{"formula": "wurtzite AlN", "case": "Hf-Si pair (HfAl–SiAl), charge +1, spin 1/2, about C1 symmetry, nucleus: N with 1 Si at 1.73 Å, 2 Al at 1.92 to 1.94 Å and 1 Hf at 2.13 Å, 2.13 Å from the atom with the most spin", "xc": "DFT-HSE06", "remark": "sensitive to the k-mesh", "a_iso(¹⁴N) [MHz]": 10.2, "¹⁴N anisotropic hyperfine constant b (A∥ = a + 2b) [MHz]": 1.37, "¹⁴N nuclear quadrupole coupling constant [MHz]": -1.11, "asymmetry parameter η": 0.57, "site spin magnetisation (Voronoi-cell integration) [electrons]": 0.060, "atomic s spin population ρ_s (PAW sphere) [electrons]": 0.003}
{"formula": "wurtzite GaN", "case": "Ru atom occupying a Ga lattice site (RuGa), charge -1, spin 2, about Cs symmetry, nucleus: N with 3 Ga at 1.90 Å and 1 Ru at 2.15 Å, 2.15 Å from the atom with the most spin, mean of 2 alike", "xc": "DFT-HSE06", "remark": "the ground state is unsure", "a_iso(¹⁴N) [MHz]": 4.83, "¹⁴N anisotropic hyperfine constant b (A∥ = a + 2b) [MHz]": 0.76, "¹⁴N nuclear quadrupole coupling constant [MHz]": -0.93, "asymmetry parameter η": 0.31, "site spin magnetisation (Voronoi-cell integration) [electrons]": 0.159, "atomic s spin population ρ_s (PAW sphere) [electrons]": 0.007}
{"formula": "BN", "sg": "F-43m, No. 216", "case": "C-Mg pair (CN–MgB), charge -1, spin 1/2, about C3v symmetry, nucleus: N with 3 B at 1.50 Å and 1 Mg at 1.83 Å, 3.04 Å from the atom with the most spin, mean of 3 alike", "xc": "r2SCAN on HSE06 geometries", "remark": "in a test radical the isotropic part was over 25% off the all-electron value", "a_iso(¹⁴N) [MHz]": 2.18, "¹⁴N anisotropic hyperfine constant b (A∥ = a + 2b) [MHz]": 0.99}